Compound & Symmetry & System & Functional & Remark & ΔE$_{sub}$ [eV] \\
\hline
antiperovskite Ca3SnO & Pm-3m & P substituting for O, 1 in 7 & SevenNet-0 (machine-learned potential) & - & 4.74 \\
KBiF₆ & No. 206 & cesium replacing potassium (Cs(K)), 1 in 4 & LDA & - & 0.05 \\
HfPdSi & Pnma & Sn substituting for Si, 1 in 8 & MACE-MPA-0 (machine-learned potential) & - & 1.46 \\
barium strontium platinum arsenide BaSrPt$_2$As$_2$ & #164 & Lu at the Ba position (LuBa), 1 in 4 & PBEsol & - & 0.35 \\
ZnInAlO4 & Imma & Cd substituting for In, 1 in 4 & PBEsol & - & 2.85 \\
Sn$_2$S$_3$Te & #156 & Sb at the Te position (SbTe), 1 in 4 & PBE+D3(BJ) & - & 0.03 \\
indium gallium phosphide InGa$_5$P$_6$ & #156 & Ge at the Ga position (GeGa) (site 3 of 5), 1 in 15 & PBEsol & - & 1.39 \\
Ti-Ta-Ru compound TiTaRu$_2$ & #123 & Zr at the Ti position (ZrTi), 1 in 8 & r2SCAN & - & 0.51 \\
barium platinum silicide BaPtSi$_3$ & #107 & Co at the Pt position (CoPt), 1 in 5 & r2SCAN & doubtful: it includes the strain energy of another functional's geometry & 1.91 \\
W$_2$MoGe$_2$Si$_4$ & #8 & Zn at the Si position (ZnSi) (next to 2 Ge, 3 Mo, 3 Si and 2 W), 1 in 12 & PBEsol & - & 1.09 \\
alpha-Si3N4 & P31c & S substituting for N (site 3 of 4), 1 in 16 & r2SCAN & doubtful: it includes the strain energy of another functional's geometry & 5.35 \\
4H-silicon carbide & #186 & N at the C position (NC) (site 2 of 2), 1 in 16 & PBE & doubtful: it includes the strain energy of another functional's geometry & 0.13 \\